DFT results

bare (111) surface of cubic bixbyite In2O3, etch step CH3Cl(g) → CH3 (on 1 O) + Cl (on 2 In) (CH3Cl breaking its C-Cl bond), 1.78 nm² surface cell
functional: r²SCAN+rVV10
chlorine–carbon separation in the transition state for the bond that breaks: 2.45 Å
transition-state imaginary frequency ν‡ (lower limit): 460 1/cm

CoSi2(111) (Si/Co/Si top trilayer, no adsorbates), etch step CCl4(g) → CCl3 (near the surface, with no covalent bond to it) + Cl (on 1 Co and 1 Si) (CCl4 breaking its C-Cl bond), 1.10 nm² surface cell
functional: r²SCAN+rVV10
interatomic Cl-C distance in the activated complex (bond cleaved by the reaction): 1.92 Å
ν_imag of the transition state (lower bound): 113 1/cm

NiSi(010) surface without adsorbates (Pnma indexing, shortest axis b), etch step CCl4(g) → CCl2 (on 2 Ni) + 2 Cl (each on 1 Si), where the CCl2 is held only through its Cl, with no bond from its C to the surface (CCl4 breaking its C-Cl bond), 1.13 nm² surface cell
functional: r²SCAN+rVV10
remark: the surface is metastable, as it has a lower form
interatomic Cl-C distance in the activated complex (bond cleaved by the reaction): 1.87 Å
ν_imag of the transition state (lower bound): 96 1/cm